Simulation summary

Calculations on an O atom (neighbours Ga at 1.89 Å (which has 4 O), Ga at 1.92 Å (4 O), In at 2.20 Å (5 O), Zn at 2.20 Å (5 O); 2.54 Å from the defect) at an O vacancy (charge +2; the missing O was bonded to 3 In and 1 Ga; nearest metals Ga at 2.2 Å, In at 2.2 Å, In at 2.3 Å, In at 2.6 Å and Ga at 3.4 Å) in amorphous InGaZnO4 with HSE06 ΔSCF on r2SCAN geometries (remark: not checked against measurements; a learned potential made the glass; without the cell's charged background, about 0.2 eV higher per unit of positive charge) yield a core-level O 1s binding-energy shift (relative to its element's mean in the defect-free film) of 1.31 eV.